DFT results

1. Sc4MoAl3 (space group I4/mmm), Ti substituting for Sc, 5% Ti: DFT-r2SCAN (remark: doubtful: the average over energy may be far from the value at the Fermi level itself, and can even change the other way) average DOS within approximately ±0.4 eV of the Fermi level 0.513 states/eV per atom
2. Au₄PtU (space group F4̄3m): DFT-r2SCAN average DOS within approximately ±0.4 eV of the Fermi level 0.734 states/eV per atom, electron spin polarization in an energy window around EF 39.85 %, largest atomic spin magnetic moment 2.521 Bohr magnetons
3. GaCdGd (space group P31m), Li_Ga (next to 6 Cd and 3 Gd), 1/9 substitution: DFT-r2SCAN average DOS within approximately ±0.4 eV of the Fermi level 0.366 states/eV per atom, electron spin polarization in an energy window around EF -12.72 %, total magnetization of the cell 64.56 Bohr magnetons, largest atomic spin magnetic moment 7.167 Bohr magnetons
4. BiCa₃O₆ (space group R3̄), Ca_Bi× (site 1 of 2), simulation box of 40 atoms: DFT-PBEsol average DOS within approximately ±0.4 eV of the Fermi level 1.046 states/eV per atom
5. paramontroseite VO2 (space group Pnma), Mn substituting for V, 25% Mn: DFT-PBEsol average DOS within approximately ±0.4 eV of the Fermi level 0.544 states/eV per atom, electron spin polarization in an energy window around EF 32.07 %, total magnetization of the cell 5.836 Bohr magnetons, largest atomic spin magnetic moment 2.572 Bohr magnetons
6. YPt3P (space group Pm), neutral Pt vacancy (9-fold site), 30-atom cell: DFT-r2SCAN average DOS within approximately ±0.4 eV of the Fermi level 0.470 states/eV per atom
7. WNb₂CN₂ (space group P6̄m2), Vac_Nb×, simulation box of 24 atoms: DFT-HSE06 average DOS within approximately ±0.4 eV of the Fermi level 0.152 states/eV per atom
8. V3Cr5 (space group P4/mmm), neutral Cr vacancy (next to 8 V), 32-atom cell: MS-PBEl average DOS within approximately ±0.4 eV of the Fermi level 0.760 states/eV per atom
9. Pb₃Zr₅As (space group P6₃/mcm), Sn_As, 1/4 substitution: DFT-PBEsol average DOS within approximately ±0.4 eV of the Fermi level 0.531 states/eV per atom
10. Y₆Ge₂SbSe₃ (space group P1̄), S_Se (site 2 of 2), 1/12 substitution: DFT-r2SCAN average DOS within approximately ±0.4 eV of the Fermi level 0.211 states/eV per atom
11. Zr4Ag (space group I4/mmm): DFT (LDA) average DOS within approximately ±0.4 eV of the Fermi level 1.017 states/eV per atom
12. LaCdMg₃Sr₃ (space group I4mm): vdW-DF-cx average DOS within approximately ±0.4 eV of the Fermi level 0.882 states/eV per atom
13. HfPt5Al (space group P4/mmm): OFR2 average DOS within approximately ±0.4 eV of the Fermi level 0.352 states/eV per atom
14. AlAgZr₂ (space group P4/mmm), Alᵢ×, simulation box of 32 atoms: DFT-HSE06 average DOS within approximately ±0.4 eV of the Fermi level 0.582 states/eV per atom
15. NiPt₂Ta (space group Pmmn): HISS average DOS within approximately ±0.4 eV of the Fermi level 0.328 states/eV per atom
16. Bi₂La₃Te (space group P3̄m1), Vac_Te×, simulation box of 24 atoms: DFT (LDA) average DOS within approximately ±0.4 eV of the Fermi level 0.571 states/eV per atom